Simulation summary

- beryllium interstitial in amorphous Ru50Ta50, inserted into the largest voids, then relaxed, average over sites: PBEsol on r2SCAN geometries (remark: the same calculation in r2SCAN missed its lab check; a learned potential made the glass; single hops understate the barrier to diffusion) minimum single-hop barrier 1.26 eV
- rhenium interstitial in amorphous TaB2, inserted into the largest voids, then relaxed, average over sites: PBEsol on r2SCAN geometries (remark: the same calculation in r2SCAN missed its lab check; a learned potential made the glass; the glass settled further at some sites; other atoms move most in some hops; single hops understate the barrier to diffusion) minimum single-hop barrier 2.82 eV, solution energy at the saddle point of the lowest-barrier hop, relative to bulk Re 2.84 eV
- lithium interstitial in amorphous Ta4N, inserted into the largest voids, then relaxed, average over sites: RPBE on r2SCAN geometries (remark: the same calculation in r2SCAN missed its lab check; a learned potential made the glass; other atoms move most in some hops; single hops understate the barrier to diffusion) minimum single-hop barrier 1.77 eV, solution energy at the saddle point of the lowest-barrier hop, relative to bulk Li 2.15 eV
- rhenium interstitial in amorphous W2C, inserted into the largest voids, then relaxed, average over sites: PBEsol on r2SCAN geometries (remark: the same calculation in r2SCAN missed its lab check; a learned potential made the glass; the glass settled further at some sites; other atoms move most in some hops; single hops understate the barrier to diffusion) minimum single-hop barrier 2.36 eV
- palladium interstitial in amorphous NbN, inserted into the largest voids, then relaxed, average over sites: r2SCAN meta-GGA (remark: this method missed its lab check; a learned potential made the glass; the glass settled further at some sites; single hops understate the barrier to diffusion) minimum single-hop barrier 2.23 eV, solution energy at the saddle point of the lowest-barrier hop, relative to bulk Pd 2.76 eV
- an extra B atom in amorphous Ta50C25N25, relaxed from the largest voids, mean over sites: r2SCAN meta-GGA (remark: this method missed its lab check; a learned potential made the glass; single hops understate the barrier to diffusion) minimum single-hop barrier 1.08 eV, solution energy at the saddle point of the lowest-barrier hop, relative to bulk B 1.11 eV
- lithium interstitial in amorphous TaC, inserted into the largest voids, then relaxed, average over sites: r2SCAN meta-GGA (remark: this method missed its lab check; a learned potential made the glass; the glass settled further at some sites; single hops understate the barrier to diffusion) minimum single-hop barrier 1.66 eV
- beryllium interstitial in amorphous TaC, inserted into the largest voids, then relaxed, average over sites: PBEsol on r2SCAN geometries (remark: the same calculation in r2SCAN missed its lab check; a learned potential made the glass; the glass settled further at some sites; single hops understate the barrier to diffusion) minimum single-hop barrier 0.93 eV, solution energy at the saddle point of the lowest-barrier hop, relative to bulk Be 0.14 eV
- palladium interstitial in amorphous Ir45Ta55, inserted into the largest voids, then relaxed, average over sites: r2SCAN meta-GGA (remark: this method missed its lab check; a learned potential made the glass; single hops understate the barrier to diffusion) minimum single-hop barrier 1.51 eV
- tin interstitial in amorphous Ru50Zr50, inserted into the largest voids, then relaxed, average over sites: r2SCAN meta-GGA (remark: this method missed its lab check; a learned potential made the glass; other atoms move most in some hops; single hops understate the barrier to diffusion) minimum single-hop barrier 1.35 eV
- an extra Zr atom in amorphous Ta50Si20N30, relaxed from the largest voids, mean over sites: RPBE on r2SCAN geometries (remark: the same calculation in r2SCAN missed its lab check; a learned potential made the glass; single hops understate the barrier to diffusion) minimum single-hop barrier 1.98 eV, solution energy at the saddle point of the lowest-barrier hop, relative to bulk Zr 1.48 eV
- gallium interstitial in amorphous Ta50N32O18, inserted into the largest voids, then relaxed, average over sites: r2SCAN meta-GGA (remark: this method missed its lab check; a learned potential made the glass; a lower path may be missing; single hops understate the barrier to diffusion) minimum single-hop barrier 1.68 eV, solution energy at the saddle point of the lowest-barrier hop, relative to bulk Ga 2.40 eV
- tantalum interstitial in amorphous W50Si20N30, inserted into the largest voids, then relaxed, average over sites: r2SCAN meta-GGA (remark: this method missed its lab check; a learned potential made the glass; other atoms move most in some hops; a lower path may be missing; some hops don't start from their lowest state; single hops understate the barrier to diffusion) minimum single-hop barrier 2.67 eV
- magnesium interstitial in amorphous Ta39Al14N47, inserted into the largest voids, then relaxed, average over sites: PBEsol on r2SCAN geometries (remark: the same calculation in r2SCAN missed its lab check; a learned potential made the glass; single hops understate the barrier to diffusion) minimum single-hop barrier 1.35 eV, solution energy at the saddle point of the lowest-barrier hop, relative to bulk Mg 1.92 eV
- potassium interstitial in amorphous TiB2, inserted into the largest voids, then relaxed, average over sites: r2SCAN meta-GGA (remark: this method missed its lab check; a learned potential made the glass; single hops understate the barrier to diffusion) minimum single-hop barrier 3.78 eV, solution energy at the saddle point of the lowest-barrier hop, relative to bulk K 7.78 eV
- phosphorus interstitial in amorphous Ru72B28, inserted into the largest voids, then relaxed, average over sites: r2SCAN meta-GGA (remark: this method missed its lab check; a learned potential made the glass; some hops end in hardly any well; single hops understate the barrier to diffusion) minimum single-hop barrier 1.47 eV
- indium interstitial in amorphous Hf41Si11N48, inserted into the largest voids, then relaxed, average over sites: RPBE on r2SCAN geometries (remark: the same calculation in r2SCAN missed its lab check; a learned potential made the glass; single hops understate the barrier to diffusion) minimum single-hop barrier 1.60 eV, solution energy at the saddle point of the lowest-barrier hop, relative to bulk In 3.22 eV
- rhenium interstitial in amorphous Pd80Si20, inserted into the largest voids, then relaxed, average over sites: r2SCAN meta-GGA (remark: this method missed its lab check; a learned potential made the glass; single hops understate the barrier to diffusion) minimum single-hop barrier 0.97 eV
- indium interstitial in amorphous Ti38B25N37, inserted into the largest voids, then relaxed, average over sites: PBEsol on r2SCAN geometries (remark: the same calculation in r2SCAN missed its lab check; a learned potential made the glass; single hops understate the barrier to diffusion) minimum single-hop barrier 1.91 eV, solution energy at the saddle point of the lowest-barrier hop, relative to bulk In 3.52 eV
- boron interstitial in amorphous W50Si20N30, inserted into the largest voids, then relaxed, average over sites: PBEsol on r2SCAN geometries (remark: the same calculation in r2SCAN missed its lab check; a learned potential made the glass; the glass settled further at some sites; some hops end in hardly any well; single hops understate the barrier to diffusion) minimum single-hop barrier 0.97 eV, solution energy at the saddle point of the lowest-barrier hop, relative to bulk B 0.91 eV
- rhenium interstitial in amorphous Ta50N32O18, inserted into the largest voids, then relaxed, average over sites: RPBE on r2SCAN geometries (remark: the same calculation in r2SCAN missed its lab check; a learned potential made the glass; the glass settled further at some sites; single hops understate the barrier to diffusion) minimum single-hop barrier 1.40 eV, solution energy at the saddle point of the lowest-barrier hop, relative to bulk Re 3.28 eV
- an extra Zn atom in amorphous Ti42Si8N50, relaxed from the largest voids, mean over sites: r2SCAN meta-GGA (remark: this method missed its lab check; a learned potential made the glass; the glass settled further at some sites; other atoms move most in some hops; some hops don't start from their lowest state; single hops understate the barrier to diffusion) minimum single-hop barrier 1.89 eV, solution energy at the saddle point of the lowest-barrier hop, relative to bulk Zn 2.49 eV
- V atom inserted into amorphous Ru70Ta30, inserted into the largest voids, then relaxed, average over sites: r2SCAN meta-GGA (remark: this method missed its lab check; a learned potential made the glass; some hops end in hardly any well; single hops understate the barrier to diffusion) minimum single-hop barrier 1.57 eV